With HSEsol, we obtain for monoclinic C5 Nb1 Zr5 [C2/m] (+0.75% uniaxial deformation along [001]) a mean density of states in a window of roughly ±0.4 eV centred on EF of 0.254 states/eV per atom, a strain energy per atom of 0.884 meV atom⁻¹ and a uniaxial stress (tension positive) of 2.882 GPa.

Calculations on tetragonal B3 C1 Ni8 [P422] ((110) in-plane biaxial strain of -1.2%) with HISS yield a mean density of states in a window of roughly ±0.4 eV centred on EF of 0.325 states/eV per atom, a strain energy per atom of 3.524 meV atom⁻¹ and an average in-plane stress (σxx + σyy)/2 (tensile > 0) of -5.776 GPa.

With LDA, we obtain for orthorhombic C1 Hf4 O1 [Imma] a mean density of states in a window of roughly ±0.4 eV centred on EF of 0.604 states/eV per atom.

Calculations on W2Mo2NbCrC6 [Cm] (-2.4% biaxial strain in the (001) plane) with TASK yield a mean density of states in a window of roughly ±0.4 eV centred on EF of 0.304 states/eV per atom.